Crystal; Case; Functional; Remark; Result
the reaction CH3CH2OH* → CH2CH2OH* + H* on Ru(0001) precovered with 1.9 (EtCp) per nm²; 1.59 nm² cell; r²SCAN+rVV10//rev-vdW-DF2; not checked against measurements; reaction energy (each species adsorbed separately) -0.29 eV
bare (110) face of molybdenum; "reaction Hthd → thd* + H* (by O-H scission; Hthd = 2,2,6,6-tetramethyl-3,5-heptanedione (enol)), 1.54 nm² supercell"; r²SCAN+rVV10; not checked against measurements; reaction energy (from the separated reactants to the adsorbed products) -4.59 eV